Calculated properties

Calculations on ordered Sn₀.₃₇₅Si₀.₆₂₅ in P4̄3m, No. 215 (+2.4% uniaxial strain along [111]) with MACE-MPA-0 (machine-learned potential) yield a ΔE vs. the undeformed cell of 3.844 meV atom⁻¹ and a uniaxial stress σ (positive in tension) of 1.990 GPa. With r²SCAN+D4, we obtain for chalcopyrite MgSiN2 in I-42d (-3.6% biaxial strain in the (001) plane) a ΔE vs. the undeformed cell of 17.54 meV atom⁻¹ and an average in-plane stress (tensile positive) of -7.745 GPa. Calculations on MnVRbO₆ in Imma, No. 74 (+2.25% biaxial strain in the (100) plane) with SevenNet-0 (machine-learned potential) yield a ΔE vs. the undeformed cell of 6.124 meV atom⁻¹ and an average in-plane stress (tensile positive) of 3.105 GPa. With PET-OMat-S (machine-learned potential), we obtain for EuLaP₂O₈ in I4̄m2, No. 119 (+1% biaxial strain in the (110) plane) a ΔE vs. the undeformed cell of 1.225 meV atom⁻¹ and an average in-plane stress (tensile positive) of 1.420 GPa. Calculations on ordered Sn₀.₅Ge₂.₅N₄ in R3̄m, No. 166 (+2% uniaxial strain along [1-100]) with PET-OMat-S (machine-learned potential) yield a ΔE vs. the undeformed cell of 4.616 meV atom⁻¹ and a uniaxial stress σ (positive in tension) of 6.811 GPa. With DFT-PBEsol, we obtain for Ag₃Na₃O₂I₂ in P4̄m2, No. 115 (+2% biaxial strain in the (001) plane, other dimensions held) a ΔE vs. the undeformed cell of 3.882 meV atom⁻¹ and an average in-plane stress (tensile positive) of 1.650 GPa. With SevenNet-l3i5+D3(BJ) (machine-learned potential), we obtain for SrPbTi2O6 in I-42m (+3% uniaxial strain along [001]) a ΔE vs. the undeformed cell of 7.224 meV atom⁻¹ and a uniaxial stress σ (positive in tension) of 6.166 GPa. Calculations on wurtzite indium(III) phosphide (+1% uniaxial strain along [0001]) with DFT-r2SCAN yield a ΔE vs. the undeformed cell of 0.953 meV atom⁻¹ and a uniaxial stress σ (positive in tension) of 1.191 GPa. Calculations on a sheet of In4Te2SeS (+0.75% uniaxial strain along a shortest lattice vector) with DFT-PBE yield a ΔE vs. the undeformed cell of 0.148 meV atom⁻¹ and a uniaxial stress (tension positive) of 0.317 N/m. With AM05, we obtain for YLuO3 in P3m1 (+1.6% uniaxial strain along [0001]) a ΔE vs. the undeformed cell of 1.321 meV atom⁻¹ and a uniaxial stress σ (positive in tension) of 2.183 GPa. Calculations on Ti2MoNiSi4 in Pm (+4.5% shear strain between [010] and [001]) with MACE-MPA-0 (machine-learned potential) yield a ΔE vs. the undeformed cell of 12.08 meV atom⁻¹ and a τ of 6.110 GPa. With SevenNet-0 (machine-learned potential), we obtain for Ag3Cu3Sn2 in Pm (+4.5% shear strain between [010] and [100]) a ΔE vs. the undeformed cell of 1.563 meV atom⁻¹ and a τ of 0.662 GPa. Calculations on Cs2LiInCl6 in P4/mmm (-1.6% biaxial strain in the (001) plane) with MACE-MPA-0 (machine-learned potential) (remark: doubtful: it relaxed to a cell whose proportions differ from the given one's by over 8%) yield a ΔE vs. the undeformed cell of 2.160 meV atom⁻¹ and an average in-plane stress (tensile positive) of -0.693 GPa. With DFT-PBEsol, we obtain for TiMn2 in P63/mmc (-2% biaxial strain in the (0001) plane) (remark: doubtful) a ΔE vs. the undeformed cell of 11.65 meV atom⁻¹. Calculations on ordered AlP₀.₅As₀.₅ in R3m, No. 160 (+3.6% biaxial strain in the (0001) plane, other dimensions held) with WC yield a ΔE vs. the undeformed cell of 31.64 meV atom⁻¹ and an average in-plane stress (tensile positive) of 6.019 GPa. Calculations on sodium nitrate in R32, No. 155 (+6.75% shear strain between [1-100] and [0001]) with DFT (LDA) yield a ΔE vs. the undeformed cell of 1.874 meV atom⁻¹ and a τ of 0.751 GPa. Calculations on ordered HgSe₀.₂₅Te₀.₇₅ in P4̄3m, No. 215 (-3.6% uniaxial strain along [111]) with DFT-r2SCAN yield a ΔE vs. the undeformed cell of 5.869 meV atom⁻¹ and a uniaxial stress σ (positive in tension) of -1.572 GPa. Calculations on Zn2HfSnO6 in R3 (+1% uniaxial strain along [11-20], other dimensions held) with DFT-PBEsol yield a ΔE vs. the undeformed cell of 0.952 meV atom⁻¹ and a uniaxial stress σ (positive in tension) of 3.086 GPa. Calculations on ordered Sn₀.₂₅Si₀.₂₅Ge₀.₅ in I4̄2d, No. 122 (+1% uniaxial strain along [001]) with PET-MAD-S 1.6 (machine-learned potential) yield a ΔE vs. the undeformed cell of 0.519 meV atom⁻¹ and a uniaxial stress σ (positive in tension) of 0.680 GPa. Calculations on InSc₂Y₂N₅ in I4mm, No. 107 (-2% biaxial strain in the (001) plane) with MACE-MPA-0 (machine-learned potential) yield a ΔE vs. the undeformed cell of 11.29 meV atom⁻¹ and an average in-plane stress (tensile positive) of -6.659 GPa. With rSCAN, we obtain for molybdenum mononitride in P6₃/mmc, No. 194 (+2% biaxial strain in the (0001) plane, other dimensions held) (remark: doubtful: it includes the strain energy of another functional's geometry) a ΔE vs. the undeformed cell of 4.828 meV atom⁻¹. Calculations on silicon dioxide in P6₂22, No. 180 (+0.75% biaxial strain in the (10-10) plane) with non-SCC DFTB (tight binding) yield a ΔE vs. the undeformed cell of 0.987 meV atom⁻¹ and an average in-plane stress (tensile positive) of 1.628 GPa. Calculations on TiSnBa₂O₆ in Fm3̄m, No. 225 (+2% uniaxial strain along [001], other dimensions held) with DFT-PBEsol yield a ΔE vs. the undeformed cell of 4.236 meV atom⁻¹ and a uniaxial stress σ (positive in tension) of 5.270 GPa. With EAM (force field), we obtain for FeCoPtNi in Pmmm (+1.6% biaxial strain in the (001) plane, other dimensions held) a ΔE vs. the undeformed cell of 6.871 meV atom⁻¹ and an average in-plane stress (tensile positive) of 5.654 GPa. Calculations on ordered In₀.₅Ga₀.₅AlO₃ in R3, No. 146 (+2% uniaxial strain along [0001], other dimensions held) with DFT-PBEsol yield a ΔE vs. the undeformed cell of 3.813 meV atom⁻¹ and a uniaxial stress σ (positive in tension) of 6.524 GPa. With PET-OMAD-S+D3(BJ) (machine-learned potential), we obtain for potassium tetrachloropalladate in P4/mmm, No. 123 (+1.5% biaxial strain in the (001) plane) a ΔE vs. the undeformed cell of 1.299 meV atom⁻¹ and an average in-plane stress (tensile positive) of 0.511 GPa. With vdW-DF-cx, we obtain for CdZnSe2 in R3m (+1% biaxial strain in the (0001) plane) a ΔE vs. the undeformed cell of 1.500 meV atom⁻¹ and an average in-plane stress (tensile positive) of 0.945 GPa. With DFT (LDA), we obtain for ordered Ta₀.₅Nb₀.₅Ru₃ in P4/mmm, No. 123 (-1.6% biaxial strain in the (001) plane) (remark: doubtful) a ΔE vs. the undeformed cell of 9.954 meV atom⁻¹. With DFT-PBEsol, we obtain for ordered K₀.₅Li₀.₅TaO₃ in C2, No. 5 (+1% biaxial strain in the (010) plane) a ΔE vs. the undeformed cell of 0.967 meV atom⁻¹ and an average in-plane stress (tensile positive) of 1.379 GPa. With MACE-MPA-0 (machine-learned potential), we obtain for ordered Ta₀.₇₅Nb₀.₂₅Ru in I4/mmm, No. 139 (+2.4% uniaxial strain along [001]) a ΔE vs. the undeformed cell of 8.998 meV atom⁻¹ and a uniaxial stress σ (positive in tension) of 7.431 GPa. Calculations on In₆As₅Sb in P3m1, No. 156 (-4.5% biaxial strain in the (11-20) plane, other dimensions held) with DFT (LDA) yield a ΔE vs. the undeformed cell of 54.46 meV atom⁻¹ and an average in-plane stress (tensile positive) of -7.474 GPa. Calculations on MoO3-II in P21/m (+1.6% uniaxial strain along [010]) with r²SCAN+rVV10 yield a ΔE vs. the undeformed cell of 2.376 meV atom⁻¹ and a uniaxial stress σ (positive in tension) of 3.928 GPa.